Mg2Zn2SeS3 (C2) by r2SCAN+D3(BJ)-ATM (remark: doubtful: it includes the strain energy of another functional's geometry) → mixing energy relative to MgZnSe2 and MgZnS2 in the I-42d structure 4.417 meV/atom